Calculated properties

A neutral Al-site vacancy (V_{Al}) (next to 7 Al, 3 Rh and 1 Ti) in TiRh2Al8 (Immm) (33-atom supercell) was studied in r²SCAN+SOC, where its electronic density of states near the Fermi level (within about 0.4 eV) equals 0.399 states/eV per atom. Ta substituting for Zr (Ta_{Zr}) (site 1 of 2) in ZrCo3B2 (R-3m) (1 in every 6 substituted) was studied in r²SCAN+SOC, where its electronic density of states near the Fermi level (within about 0.4 eV) equals 0.499 states/eV per atom. Within r²SCAN+SOC, La2Au3AgSi4 (P-4m2) is found to have an electronic density of states near the Fermi level (within about 0.4 eV) of 0.303 states/eV per atom. Fe3SnC (Pm-3m) was studied in HISS, where its electronic density of states near the Fermi level (within about 0.4 eV) equals 0.019 states/eV per atom. Within AM05, Au2Ag2In (R3m) is found to have an electronic density of states near the Fermi level (within about 0.4 eV) of 0.317 states/eV per atom. Ga3AlNAs3 (Pmm2) was studied in MS0, where its electronic density of states near the Fermi level (within about 0.4 eV) equals 0.026 states/eV per atom. Within PBEsol, Bi substituting for Sn in AgSn2Sb (R-3m) (1 in 14) is found to have an electronic density of states near the Fermi level (within about 0.4 eV) of 0.447 states/eV per atom. Within HSE06, zircon-type LuCrO4 is found to have an electronic density of states near the Fermi level (within about 0.4 eV) of 0.002 states/eV per atom and a largest atomic spin magnetic moment of 0.863 μB. Within r²SCAN, neutral interstitial Cr (Cr_{i}) in La2CrGa6 (Fm-3m) (36-atom supercell) (remark: not the ground state; doubtful) is found to have an electronic density of states near the Fermi level (within about 0.4 eV) of 0.380 states/eV per atom, an electron spin polarization in an energy window around E_F of 2.63 %, a total spin moment m_s of the cell of 6.947 μB and a largest atomic spin magnetic moment of 2.892 μB. Y2Pd3AgAl4 (P-4m2) was studied in rev-vdW-DF2, where its electronic density of states near the Fermi level (within about 0.4 eV) equals 0.611 states/eV per atom. Within PBEsol, Ru3Pt5 (P4/mmm) is found to have an electronic density of states near the Fermi level (within about 0.4 eV) of 1.276 states/eV per atom. Neutral interstitial Cu (Cu_{i}) in BaCuSnSb (P2_1/m) (32-atom supercell) was studied in r²SCAN, where its electronic density of states near the Fermi level (within about 0.4 eV) equals 0.362 states/eV per atom. Within HSE06, Au substituting for Ag (Au_{Ag}) (next to 11 Ag and 1 Al) in Ag6Al (C2/m) (1 in every 24 substituted) is found to have an electronic density of states near the Fermi level (within about 0.4 eV) of 0.234 states/eV per atom. Within rMS-RPBEl, Ta substituting for Sn (Ta_{Sn}) in D019 Ti3Sn (P6_3/mmc) (1 in every 6 substituted) is found to have an electronic density of states near the Fermi level (within about 0.4 eV) of 1.142 states/eV per atom. NbWOs6 (P-3m1) was studied in SG4, where its electronic density of states near the Fermi level (within about 0.4 eV) equals 0.898 states/eV per atom. Hf substituting for Zr (14-fold site) in Zr5Al2Sn (Fmmm) (1 in 20) was studied in r²SCAN-L, where its electronic density of states near the Fermi level (within about 0.4 eV) equals 1.176 states/eV per atom. Mo substituting for Cu (Mo_{Cu}) in Cu2GeS3 (Imm2) (1 in every 10 substituted) was studied in r²SCAN+SOC, where its electronic density of states near the Fermi level (within about 0.4 eV) equals 0.186 states/eV per atom. Within LDA, K substituting for Sc in AlB2-type ScB2 (P6/mmm) (1 in 8) is found to have an electronic density of states near the Fermi level (within about 0.4 eV) of 0.319 states/eV per atom. Within LDA, Nb substituting for Ta (Nb_{Ta}) in ZrTaSe2Te2 (P-3m1) (x_Nb = 25%) is found to have an electronic density of states near the Fermi level (within about 0.4 eV) of 0.415 states/eV per atom. CaRuPtSi2 (I-4m2) was studied in optB86b-vdW, where its electronic density of states near the Fermi level (within about 0.4 eV) equals 0.351 states/eV per atom. Within r²SCAN-L, a neutral Zr-site vacancy (V_{Zr}) (site 1 of 3) in Zr5Ru (P4/mmm) (24-atom supercell) (remark: doubtful: the average over energy may be far from the value at the Fermi level itself, and can even change the other way) is found to have an electronic density of states near the Fermi level (within about 0.4 eV) of 1.141 states/eV per atom. Within PBEsol, MoRhP (Pnma) is found to have an electronic density of states near the Fermi level (within about 0.4 eV) of 0.488 states/eV per atom. A neutral Ni-site vacancy (V_{Ni}) in NiAg2Cu4 (I4mm) (35-atom supercell) was studied in PBEsol, where its electronic density of states near the Fermi level (within about 0.4 eV) equals 0.430 states/eV per atom. Within PBEsol, Pt substituting for Pd (Pt_{Pd}) (site 1 of 4) in Ca2Pd9Bi (P4/mmm) (1 in every 18 substituted) is found to have an electronic density of states near the Fermi level (within about 0.4 eV) of 0.693 states/eV per atom. A neutral Al-site vacancy (V_{Al}) in Zr3Rh2AuAl3 (P-62m) (27-atom supercell) was studied in PBEsol, where its electronic density of states near the Fermi level (within about 0.4 eV) equals 0.484 states/eV per atom. Within OFR2, neutral interstitial Se (Se_{i}) in Ag2SnAsSe4 (P1) (32-atom supercell) (remark: doubtful: the cells may differ in a second way, such as a distortion that only some of them made, so their differences needn't come from the stated change) is found to have an electronic density of states near the Fermi level (within about 0.4 eV) of 0.293 states/eV per atom. Within r²SCAN+rVV10, neutral antisite In on the Ir sublattice (In_{Ir}) in IrInO4 (P2_1/c) (24-atom supercell) is found to have an electronic density of states near the Fermi level (within about 0.4 eV) of 0.495 states/eV per atom. Zn substituting for Ni (Zn_{Ni}) in SrNi4Cu8 (C2/m) (1 in every 8 substituted) was studied in HSE06, where its electronic density of states near the Fermi level (within about 0.4 eV) equals 0.326 states/eV per atom. Co substituting for Fe (Co_{Fe}) in FePd5Sb (P4/mmm) (1 in every 4 substituted) was studied in PBEsol, where its electronic density of states near the Fermi level (within about 0.4 eV) equals 0.609 states/eV per atom, its electron spin polarization in an energy window around E_F equals 11.10 %, its total spin moment m_s of the cell equals 1.234 μB and its largest atomic spin magnetic moment equals 3.424 μB. Neutral antisite Sn on the Rh sublattice (Sn_{Rh}) (9-fold site) in HfRhSn (P-62c) (36-atom supercell) was studied in AM05, where its electronic density of states near the Fermi level (within about 0.4 eV) equals 0.493 states/eV per atom. Within optB88-vdW, neutral antisite vanadium on the Mo sublattice (site 1 of 4) in V3Mo5N8 (P2/m) (32-atom supercell) is found to have an electronic density of states near the Fermi level (within about 0.4 eV) of 0.345 states/eV per atom. Mo3W5Cr (Imm2) was studied in HSE06, where its electronic density of states near the Fermi level (within about 0.4 eV) equals 0.391 states/eV per atom and its energy of mixing ΔE_mix (reference states: Mo8Cr and W8Cr, both in space group I4/mmm) equals -8.758 meV atom⁻¹.